| crystal | space group | method | result |
|---|---|---|---|
| lanthanum rhodium nitride La₂RhN₃ | Immm | DFT-r2SCAN | average partial charge on lanthanum by Bader partitioning 1.85 e; average partial charge on rhodium by Bader partitioning 0.62 e; average partial charge on nitrogen by Bader partitioning -1.44 e |
| manganese nickel arsenide MnNiAs₄ | P2/m | DFT-r2SCAN | average partial charge on manganese by Bader partitioning 0.80 e; average partial charge on nickel by Bader partitioning 0.14 e; average partial charge on arsenic by Bader partitioning -0.23 e |
| CaScMgIn intermetallic | F-43m | DFT-r2SCAN | average partial charge on calcium by Bader partitioning 1.25 e; average partial charge on scandium by Bader partitioning 1.15 e; average partial charge on magnesium by Bader partitioning 0.00 e; average partial charge on indium by Bader partitioning -2.40 e |
| Hf₆NbRh₅ intermetallic | Immm | DFT-r2SCAN | average partial charge on hafnium by Bader partitioning 1.45 e; average partial charge on niobium by Bader partitioning -0.53 e; average partial charge on rhodium by Bader partitioning -1.63 e |
| SrCu₃Ga intermetallic | Imma | DFT-r2SCAN | average partial charge on strontium by Bader partitioning 1.39 e; average partial charge on copper by Bader partitioning -0.37 e; average partial charge on gallium by Bader partitioning -0.27 e |
| uranium chromium antimonide U₃CrSb₅ | P6₃/mcm | DFT-r2SCAN | average partial charge on uranium by Bader partitioning 1.40 e; average partial charge on chromium by Bader partitioning 0.74 e; average partial charge on antimony by Bader partitioning -0.99 e |
| Sr2H3B5O11 | C2 | DFT-r2SCAN | average partial charge on strontium by Bader partitioning 1.69 e; average partial charge on hydrogen by Bader partitioning 0.60 e; average partial charge on boron by Bader partitioning 2.43 e; average partial charge on oxygen by Bader partitioning -1.57 e |
| La₂PtZn₅ intermetallic | Cmcm | DFT-r2SCAN | average partial charge on lanthanum by Bader partitioning 1.50 e; average partial charge on platinum by Bader partitioning -1.54 e; average partial charge on zinc by Bader partitioning -0.29 e |
| cubic double perovskite Ba₂ZnReO₆ | - | DFT-r2SCAN | average partial charge on barium by Bader partitioning 1.60 e; average partial charge on zinc by Bader partitioning 1.41 e; average partial charge on rhenium by Bader partitioning 2.78 e; average partial charge on oxygen by Bader partitioning -1.23 e |
| K3NaTh2Se6 | C2/m | r²SCAN+rVV10 | average partial charge on potassium by Bader partitioning 0.80 e; average partial charge on sodium by Bader partitioning 0.86 e; average partial charge on thorium by Bader partitioning 2.24 e; average partial charge on selenium by Bader partitioning -1.29 e |
| potassium zinc nickel fluoride K₃Zn₂NiF₉ | P-3m1 | r²SCAN+U | average partial charge on potassium by Bader partitioning 0.90 e; average partial charge on zinc by Bader partitioning 1.52 e; average partial charge on nickel by Bader partitioning 1.49 e; average partial charge on fluorine by Bader partitioning -0.80 e |
| SrHf3As4 | P63/mmc | DFT-r2SCAN | average partial charge on strontium by Bader partitioning 1.37 e; average partial charge on hafnium by Bader partitioning 1.78 e; average partial charge on arsenic by Bader partitioning -1.68 e |